We ran HSE on AgHg2GaSe2S2 [No. 8] (on the lattice of AgHg2InSe2S2) and found that its computed E_g is 0.6 eV.
When RbAuSeS [No. 26] is calculated with GGA-PBEsol, the static dielectric constant κ is 10.
We ran DFT-LDA on ScAgZnAl [No. 216] (+3% biaxial strain in the (001) plane, other dimensions held) and found that its average electron speed at the Fermi level is 7.627 10⁵ m/s, its E_strained − E_unstrained is 18.39 meV per atom and its mean in-plane normal stress in the tension-positive convention is 6.012 GPa.
When Cu2MgGeS2Te2 [No. 42] (on the lattice of Cu2CdGeS2Te2) is calculated with GW (G0W0 from HSE06), the computed minimum direct energy gap is 1.119 eV.
When Mg3SSeTe [Imm2] is calculated with PET-OMat-S (machine-learned potential), the bulk modulus B_0 is 44 GPa.
When SrCa5Se6 [C2/m] is calculated with optB86b-vdW, the computed minimum direct energy gap is 2.701 eV.
When Sc6YInO12 [No. 148] is calculated with MACE-MPA-0 (machine-learned potential), the lowest zone-centre optic mode frequency (negative when imaginary) is 108.0 cm-1.
We ran GGA-PBEsol on CuIrGeS4 [Imma] and found that its formation energy is -0.5 eV/atom.
We ran r²SCAN on Ca3Nb2O8 [No. 12] and found that its atomic volume is 15 Å3/atom.
When InSb3SeTe5 [No. 6] is calculated with PET-OMat-S+D3(BJ) (machine-learned potential), the atomic volume is 30 Å3/atom.
When BeHg4Se5 [I-4] is calculated with HISS, the computed minimum direct energy gap is 0.910 eV.
When CuIn2Cl4 [No. 12] is calculated with rVV10 (remark: without LO-TO splitting), the maximum zone-center phonon frequency (no LO-TO splitting) is 342 cm-1.
When GaAl2P3 [No. 119] (+2% biaxial strain in the (001) plane, other dimensions held) is calculated with GFN1-xTB (tight binding), the E_strained − E_unstrained is 8.107 meV per atom and the mean in-plane normal stress in the tension-positive convention is 2.858 GPa.
We ran r²SCAN on MgAl2Se4 [No. 66] and found that its computed E_g is 2.0 eV.
When Cs3NaTe [No. 221] is calculated with GGA-PBEsol, the Voigt-Reuss-Hill Poisson ratio ν_VRH is 0.293.
We ran PET-OMat-S (machine-learned potential) on Ir2Ni [No. 164] and found that its atomic volume is 13 Å3/atom.